Calculated properties

EAM (force field) predicts that bcc tantalum metal (uniaxially strained by +0.8% along [110]) has an energy relative to the unstrained cell of 0.711 meV/atom and a uniaxial stress, positive in tension of 1.599 GPa.
PBEsol gives MgZn3S3Te (space group P3m1) (-1.5% uniaxial strain along [11-20]) an energy relative to the unstrained cell of 1.172 meV/atom and a uniaxial stress, positive in tension of -1.137 GPa.